{"formula": "hydroxylated α-Al₂O₃(0001) surface with 15.3 bridging OH groups per nm²", "case": "Cl atom (in Cl2Zr; bonded to Zr) of the adsorbed product of the step O-H* + O-ZrCl3* → (O)2ZrCl2* + HCl (earlier: ZrCl4 binds at O-H and loses Cl as HCl), adsorbate coverage of 0.73 per nm²", "xc": "HSE06 ΔSCF on r2SCAN+rVV10 geometries", "remark": "not checked against measurements; the product may have lower forms", "Cl 2p3/2 core-level shift (CLS) from the line of Cl bound to Zr in gas-phase ZrCl₄ [eV]": -3.76}